Calculated properties

[r²SCAN] Ag3SnF7 [Cm, monoclinic]: Frohlich constant for electrons = 3.75, binding energy of the electron polaron = 115 meV, polaron mass for electrons = 1.1 m₀, Fröhlich coupling constant α for holes = 21.2, mean polar LO phonon energy = 29 meV